formula	symmetry	case	theory	remark	surface energy per unit area [J m⁻²]
(010) intermetallic Mg4La2PtPd surface	Amm2, orthorhombic	6.4 Å thick layer	hybrid DFT (HSE06)	doubtful: it includes the strain energy of another functional's geometry	0.98
SrCo2Ga2	P4/nmm	(100) surface, 4.2 Å film	DFT (r2SCAN)	doubtful: it includes the strain energy of another functional's geometry	0.75
BaAgCuSb2 (barium silver copper antimonide)	P4/nmm, tetragonal	(100) face, 4.7 Å thick layer	DFT (r2SCAN)	-	0.60
Hg5Se3Te2	Imm2	(010) surface, 11.1 Å film	PET-OMAD-S+D3(BJ) (machine-learned potential)	-	0.44
ScNiGa2	Cmcm	(010) surface, 18.9 Å film	DFT (r2SCAN)	-	1.46
Hf6CuTe2	P-62m	(10-10) surface, 13.0 Å film	DFT (PBEsol)	-	1.46
BaYNO	Pca21	(010) surface, 8.4 Å film	hybrid DFT (HSE06)	-	0.36
NiAsS	Pca21	(100) surface, 11.2 Å film	hybrid DFT (HSE06)	doubtful: it includes the strain energy of another functional's geometry	0.31